DFT results

Q: What does r2SCAN + spin-orbit coupling give for GaTiVO6 (P42nm)?
A: The valence spin splitting is 0.00 meV and the conduction spin splitting is 0.00 meV.

Q: What does r2SCAN + spin-orbit coupling give for triclinic Ca₂Te₃O₈ (P1̄)?
A: The valence spin splitting is 0.00 meV, the valence spin splitting coefficient α is 0.00 eV Å, the conduction spin splitting is 0.00 meV and the conduction spin splitting coefficient α is 0.00 eV Å.

Task: estimate the r2SCAN + spin-orbit coupling result for monoclinic InGaSe₃ (Cc).
Answer: valence spin splitting 0.00 meV, valence spin splitting coefficient α 0.15 eV Å, conduction spin splitting 0.00 meV and conduction spin splitting coefficient α 0.11 eV Å

Task: estimate the r2SCAN + spin-orbit coupling result for InHfSbO6 (P-31c).
Answer: valence spin splitting 0.00 meV, valence spin splitting coefficient α 0.00 eV Å, conduction spin splitting 0.00 meV and conduction spin splitting coefficient α 0.00 eV Å

Task: estimate the r2SCAN + spin-orbit coupling result for Sr₅(AsO₄)₃Cl apatite.
Answer: valence spin splitting 0.00 meV, valence spin splitting coefficient α 0.00 eV Å, conduction spin splitting 0.00 meV and conduction spin splitting coefficient α 0.00 eV Å

Task: estimate the r2SCAN + spin-orbit coupling result for monoclinic C₆H₆ClN₃ (P2₁/c).
Answer: valence spin splitting 0.00 meV, valence spin splitting coefficient α 0.00 eV Å, conduction spin splitting 0.00 meV and conduction spin splitting coefficient α 0.00 eV Å

Q: What does r2SCAN + spin-orbit coupling give for orthorhombic AgPtGaO₄ (Imma)?
A: The valence spin splitting is 0.00 meV, the valence spin splitting coefficient α is 0.00 eV Å, the conduction spin splitting is 0.00 meV and the conduction spin splitting coefficient α is 0.00 eV Å.

Q: What does r2SCAN + spin-orbit coupling give for w-boron nitride (P6₃mc)?
A: The valence spin splitting is 0.00 meV and the conduction spin splitting is 0.00 meV.

Q: What does r2SCAN + spin-orbit coupling give for orthorhombic Na₂PbBr₄ (Cmmm)?
A: The valence spin splitting is 0.00 meV, the valence spin splitting coefficient α is 0.00 eV Å, the conduction spin splitting is 0.00 meV and the conduction spin splitting coefficient α is 0.00 eV Å.

Q: What does r2SCAN + spin-orbit coupling give for silicon clathrate VIII?
A: The valence spin splitting is 0.00 meV and the conduction spin splitting is 0.00 meV.

Task: estimate the r2SCAN + spin-orbit coupling result for Na6Hf2O7 (P-1).
Answer: valence spin splitting 0.00 meV, valence spin splitting coefficient α 0.00 eV Å, conduction spin splitting 0.00 meV and conduction spin splitting coefficient α 0.00 eV Å

Q: What does r2SCAN + spin-orbit coupling give for monoclinic C₁₂H₂₁NO₃S (P2₁)?
A: The valence spin splitting is 0.00 meV and the conduction spin splitting is 0.00 meV.

Task: estimate the r2SCAN + spin-orbit coupling result for monoclinic BaB₂O₃(OH)₂ (P2/c).
Answer: valence spin splitting 0.00 meV, valence spin splitting coefficient α 0.00 eV Å, conduction spin splitting 0.00 meV and conduction spin splitting coefficient α 0.00 eV Å

Task: estimate the r2SCAN + spin-orbit coupling result for orthorhombic CoSBr (Pmmn).
Answer: valence spin splitting 0.00 meV, valence spin splitting coefficient α 0.00 eV Å, conduction spin splitting 0.00 meV and conduction spin splitting coefficient α 0.00 eV Å

Q: What does r2SCAN + spin-orbit coupling give for CsKPtP2 (Cmcm)?
A: The valence spin splitting is 0.00 meV, the valence spin splitting coefficient α is 0.00 eV Å, the conduction spin splitting is 0.00 meV and the conduction spin splitting coefficient α is 0.00 eV Å.

Q: What does r2SCAN + spin-orbit coupling give for monoclinic AlH₅ (P2/m)?
A: The valence spin splitting is 0.00 meV, the valence spin splitting coefficient α is 0.00 eV Å, the conduction spin splitting is 0.00 meV and the conduction spin splitting coefficient α is 0.00 eV Å.

Q: What does r2SCAN + spin-orbit coupling give for monoclinic lithium indium molybdate (C2/c)?
A: The valence spin splitting is 0.00 meV, the valence spin splitting coefficient α is 0.00 eV Å, the conduction spin splitting is 0.00 meV and the conduction spin splitting coefficient α is 0.00 eV Å.

Q: What does r2SCAN + spin-orbit coupling give for InS (I4/mmm)?
A: The valence spin splitting is 0.00 meV, the valence spin splitting coefficient α is 0.00 eV Å, the conduction spin splitting is 0.00 meV and the conduction spin splitting coefficient α is 0.00 eV Å.

Task: estimate the r2SCAN + spin-orbit coupling result for CsRbZn2As2 (P-3m1).
Answer: valence spin splitting 0.00 meV, valence spin splitting coefficient α 0.00 eV Å, conduction spin splitting 0.00 meV and conduction spin splitting coefficient α 0.00 eV Å

Task: estimate the r2SCAN + spin-orbit coupling result for hexagonal KHg₂O₂I (P6₂22).
Answer: valence spin splitting 5 meV, valence spin splitting coefficient α 0.08 eV Å and conduction spin splitting 0.00 meV

Q: What does r2SCAN + spin-orbit coupling give for monoclinic monocalcium aluminate (P2₁)?
A: The valence spin splitting is 0.00 meV and the conduction spin splitting is 0.00 meV.

Q: What does r2SCAN + spin-orbit coupling give for monoclinic K₃TiBr₇ (Cm)?
A: The valence spin splitting is 1 meV and the conduction spin splitting is 0.00 meV.

Task: estimate the r2SCAN + spin-orbit coupling result for monoclinic Na₂Cu₂HfSe₄ (C2/m).
Answer: valence spin splitting 0.00 meV, valence spin splitting coefficient α 0.00 eV Å, conduction spin splitting 0.00 meV and conduction spin splitting coefficient α 0.00 eV Å

Q: What does r2SCAN + spin-orbit coupling give for trigonal Rb₆OSe₂ (P3̄m1)?
A: The valence spin splitting is 0.00 meV, the valence spin splitting coefficient α is 0.00 eV Å, the conduction spin splitting is 0.00 meV and the conduction spin splitting coefficient α is 0.00 eV Å.